Within r²SCAN+rVV10, the reaction [C2H5S]* + Hf(NMe2)4 → NMe2* + [C2H5S]Hf(NMe2)3 (Hf(NMe2)4 = tetrakis(dimethylamido)hafnium) at a full inhibitor layer of diethyl sulfide (bound by Et2S → C2H5S* + C2H5*; 2.5 per nm²) on bare (0001) face of ruthenium (supercell area of 1.57 nm²) (remark: not checked against measurements) is found to have an E(separated products) − E(separated reactants) of 2.11 eV. Within rev-vdW-DF2, the bond scission of adsorbed RhHCl2 that gives RhCl2* and H* on rhodium (111) (remark: this method puts whole depositions too far uphill) is found to have a reaction energy at infinite separation of the adsorbed species of -0.14 eV. Within r²SCAN+rVV10, the reaction HBpin → B(pin)* + H* (HBpin = pinacolborane) on bare (111) face of copper (supercell area of 0.88 nm²) (remark: not checked against measurements) is found to have a ΔE_rxn (separated reactants → adsorbed products) of -0.80 eV. Within r²SCAN+rVV10, the reaction MoO2Br2 → MoO2Br* + Br* at a full inhibitor layer of bis(dimethylamino)dimethylsilane (bound by SiMe2(NMe2)2 → SiC6H17N2* + ½ H2; 2.0 per nm²), less one molecule per cell, on bare (110) face of molybdenum (supercell area of 1.54 nm²) (remark: not checked against measurements; other bonds change too) is found to have a ΔE_rxn (separated reactants → adsorbed products) of -6.30 eV. Within optB88-vdW//rev-vdW-DF2, the surface reaction CH2CHC_ads → CH2CC_ads + H_ads on single-crystal Ir(211) (remark: not checked against measurements) is found to have a reaction energy at infinite separation of the adsorbed species of -0.31 eV. Within r²SCAN+rVV10//rev-vdW-DF2, the elementary step *H2 + *Cl → *HCl + *H on the Si-terminated (011) surface of IrSi (lattice parameters b < a < c) (remark: not checked against measurements) is found to have a reaction energy at infinite separation of the adsorbed species of 0.68 eV. Within ωB97M-V//r²SCAN+rVV10, the reaction O-H* + Ru(PhEt)(Et-chd) → O-Ru(Et-chd)(PhEt·H)* (Ru(PhEt)(Et-chd) = (1-ethyl-1,4-cyclohexadiene)(ethylbenzene)ruthenium) on amorphous SiO2 with a methylated surface, used as a model of SiOCH, having 2.8 Si-CH3 and 1.4 OH per square nanometer (supercell area of 1.45 nm²) (remark: not checked against measurements; one patch of a glass that a learned potential made; the slab may have a lower form) is found to have a ΔE_rxn (separated reactants → adsorbed products) of -0.49 eV. Within HSE06-D3(BJ)//r²SCAN+rVV10, the reaction Cl* + Si2H6 → SiH3* + SiH3Cl on Cl/Si(100)-(2×1) at one Cl per dimer atom (supercell area of 1.18 nm²) (remark: not checked against measurements) is found to have an E(separated products) − E(separated reactants) of -0.36 eV. SiHCH3* → CH3* + SiH* on Si-terminated C54-TiSi2(111) was studied in optB88-vdW//rev-vdW-DF2 (remark: not checked against measurements), where its reaction energy at infinite separation of the adsorbed species equals 0.42 eV. Within optB88-vdW//rev-vdW-DF2, the dissociation AlH2(acac)* → AlH2* + acac* on the Al/Ir-terminated IrAl(110) surface (acac: acetylacetonate) (remark: this method puts whole depositions too far uphill; a bond is so stretched that an adsorbate may be little more than its pieces) is found to have a reaction energy at infinite separation of the adsorbed species of 1.45 eV. Within r²SCAN+rVV10//rev-vdW-DF2, Ta(NH2)Cl5* → Ta(HCl)(NH)Cl4* on the N-terminated ε-TaN(10-11) surface (remark: this method puts whole depositions too far uphill) is found to have a reaction energy at infinite separation of the adsorbed species of 0.53 eV. the reaction AlCpCl* → Al(Cp)* + Cl* on Al/Rh-terminated RhAl(110) was studied in rev-vdW-DF2 (remark: this method puts whole depositions too far uphill), where its reaction energy at infinite separation of the adsorbed species equals 0.19 eV. Within rev-vdW-DF2, SiH2F2* → SiH2F* + F* on the Mo/Si-terminated (110) surface of tetragonal MoSi2 (remark: not checked against measurements) is found to have a reaction energy at infinite separation of the adsorbed species of 0.43 eV. Within RPBE//rev-vdW-DF2, EtCp–SiH3 bond scission in adsorbed cyclo[C(CH2CH3)(SiH3)CHCHCHCH] on Ni/Si-terminated NiSi(111) (both fragments adsorbed) (remark: not checked against measurements) is found to have a reaction energy at infinite separation of the adsorbed species of -1.29 eV. Within rev-vdW-DF2, the reaction Mo((CH3)3CN)N* → MoN* + (CH3)3CN* on Mo/N-terminated β-Mo2N(001) (remark: this method puts whole depositions too far uphill; the program warned about an electronic state) is found to have a reaction energy at infinite separation of the adsorbed species of 0.44 eV. Within HSE06-D3(BJ)//r²SCAN+rVV10, the ligand transfer Cl* + H(Me2amd) → Me2amd* + HCl (Me2amd = N,N'-dimethylacetamidinate), which hands Me2amd to a top Cu atom (originally bonded to 4 Cl) on CuCl2(001) surface (cell area 1.67 nm²) (remark: not checked against measurements; a lower magnetic state may exist; a surface atom is also pulled from its site; its electronic state is in doubt; the product has a lower form) is found to have an energy of reaction between the separated reactants and the separated products of 1.94 eV and a desorption energy of the gaseous reaction product of 0.06 eV. Within rev-vdW-DF2//r²SCAN+rVV10, the reaction Cl* + H* → HCl(g) (recombinative desorption) at the two atoms of one dimer (Ge-Cl and Ge-H) on otherwise H-covered Ge(001)-2×1, strained by −1.5% in its plane (2.48 nm² cell) (remark: not checked against measurements) is found to have a ΔE_rxn (separated products) of 1.70 eV, a reaction energy ΔE before by-product desorption, products adsorbed of 1.45 eV and an energy cost of desorbing the gaseous product from the surface of 0.25 eV. Within rev-vdW-DF2//r²SCAN+rVV10, the reaction [C2H3O2]* + Ru(EtCp)2 → EtCp* + [C2H3O2]Ru(EtCp) (Ru(EtCp)2 = bis(ethylcyclopentadienyl)ruthenium) at a full inhibitor layer of acetic acid (bound by AcOH + OH* → C2H3O2* + H2O; 3.4 per nm²) on a-WO3 with 4.1 OH/nm² (W native oxide model) (supercell area of 1.46 nm²) (remark: not checked against measurements; one patch of a glass that a learned potential made) is found to have an E(separated products) − E(separated reactants) of 3.16 eV. the reaction SiHF3* → SiF3* + H* on Si-terminated tetragonal WSi2(112) was studied in RPBE//rev-vdW-DF2 (remark: not checked against measurements), where its reaction energy at infinite separation of the adsorbed species equals -1.07 eV. The reaction OH* + BuPO3H2 → O2P(OH)Bu* + H2O (BuPO3H2 = butylphosphonic acid) on amorphous MoO3 slab with a surface OH density of 4.1 per nm², modeling the native oxide on molybdenum (supercell area of 1.46 nm²) was studied in optB88-vdW//r²SCAN+rVV10 (remark: not checked against measurements; one patch of a glass that a learned potential made; the path is probably at a poor site), where its ΔE_rxn (separated reactants → adsorbed products) equals -1.52 eV, its E(separated products) − E(separated reactants) equals -0.41 eV and its reaction energy for desorption of the gaseous product equals 1.11 eV. Within optB88-vdW//rev-vdW-DF2, the reaction AlH2(EtCp)* → AlH(EtCp)* + H* on Al/Co-terminated CoAl(110) (remark: this method puts whole depositions too far uphill) is found to have a reaction energy at infinite separation of the adsorbed species of 0.06 eV. Within RPBE//rev-vdW-DF2, the reaction SiN(C(CH3)(NCH(CH3)2))(CH(CH3)2)* → iPr-amd* + Si* on Si-terminated NiSi2(111) (iPr-amd: N,N'-diisopropylacetamidinate) (remark: not checked against measurements) is found to have a reaction energy at infinite separation of the adsorbed species of -0.22 eV. Within r²SCAN+rVV10, the etch step HCl(g) → Cl (on 1 Ga) + H (on 1 N) (HCl splitting its H-Cl bond, starting over Ga and N) on clean (10-10) facet of GaN (in-plane cell area of 0.99 nm²) (remark: not checked against measurements) is found to have a ΔE (separated reactants → product) of -3.16 eV. The reaction N-H* + Hf(NEtMe)4 → N-Hf(NEtMe)3* + HNEtMe (Hf(NEtMe)4 = tetrakis(ethylmethylamido)hafnium) on a-Si2N2O with NH2, OH and NH surface densities of 1.7, 3.4 and 3.4 nm⁻² (supercell area of 1.18 nm²) was studied in r²SCAN+rVV10 (remark: not checked against measurements; its edge-sharing tetrahedra may be unusually reactive; one patch of a glass that a learned potential made; the slab has a lower form), where its E(separated products) − E(separated reactants) equals -1.04 eV and its reaction energy from the separated reactants to the separated products, with the surface annealed equals -1.25 eV.